Calculated properties

Calculations on InB2N3 in C2/m, No. 12 with HSE06 hybrid DFT (remark: doubtful: the cells may differ in a second way, such as a distortion that only some of them made, so their differences needn't come from the stated change) yield a calculated VBM–CBM gap of 1.4 eV.

Calculations on ordered Li0.25Na1.75O in C2/m, No. 12 with mBJ yield a calculated VBM–CBM gap of 4.2 eV.